With r2SCAN, we obtain for the (001) face of MoW₂Sc (P4/nmm) a vacuum work function of 2.87 eV.